Calculated properties

Crystal  Case  Method  Remark  Core-level Zn 2p3/2 binding energy (from the vacuum level of the adsorbate-free surface, calibrated to one measured line) [eV]
pristine am-InGaZnO₄ surface  surface Zn atom (bonded to 3 O, and to C of the adsorbate; 1.0 Å below the adsorbate-free surface's top heavy atom) beside intact adsorbed AlEt3, adsorbed at a surface density of 0.86 × 10¹⁴ per cm²  PBEsol ΔSCF on r2SCAN+rVV10 geometries  its lab check passed, but had no case like this; one small patch, and a learned potential made the glass; its calibration, in a metal, may not carry over; at best metastable, as a reacted form is lower  1027.67